Calculated properties

B₄P₂O₁₁ (C2, #5) was studied in DFT (r2SCAN), where its calculated minimum direct energy gap equals 7.31 eV.
Tl2CdSe2 (Ibam) was studied in hybrid DFT (HSE06), where its calculated minimum direct energy gap equals 1.47 eV.
Bi₂AuS₂Cl₃ (C2/m, #12) was studied in hybrid DFT (HSE06), where its calculated minimum direct energy gap equals 1.95 eV.
Ag₂Te (disilver telluride) (P2₁/m, #11) was studied in DFT (PBE), where its calculated minimum direct energy gap equals 2.13 eV.